{"formula": "Li2Al3O5", "sg": "No. 164", "xc": "r2SCAN meta-GGA", "net moment [μB per atom]": 0.0}
{"formula": "NaAu2In", "sg": "No. 225", "xc": "r2SCAN meta-GGA", "energy of formation [eV per atom]": -0.3}
{"formula": "Ba5HTe2F7", "sg": "No. 1", "xc": "r2SCAN+rVV10", "energy of formation [eV per atom]": -3.3}
{"formula": "Na2MnVO4", "sg": "Pc", "xc": "r2SCAN meta-GGA", "volume [Å³ per atom]": 14}